Simulation summary

Calculations on Cs2F3Li (space group Cmcm, #63) with r²SCAN yield a magnetic moment of 0.00 μB per atom.
Calculations on F8In4Si (space group P-1, #2) with r²SCAN yield a magnetic moment of 0.00 μB per atom.
Calculations on Br6In2LiSc (space group Fm-3m, #225) (gap: HSE06) with the Bethe-Salpeter equation (on r²SCAN's bands) yield a binding energy of the lowest singlet exciton by the Bethe-Salpeter equation of 0.836 eV, a height of the first bright exciton above the lowest singlet of 332 meV, a separation of the lowest singlet from the first that isn't dark of 332 meV, a total oscillator strength of the first bright exciton of 2.10 per nm³, a best-polarised oscillator strength of the first bright exciton of 2.1 per nm³ and a height of the lowest singlet exciton above the lowest triplet of 84.2 meV.
With HSE, we obtain for HgPSbTh (space group P3m1, #156) an electronic permittivity of 15.79, a lowest optical vibration at Γ of 42 cm⁻¹ and a highest vibration at Γ, with the longitudinal shift of 305 cm⁻¹.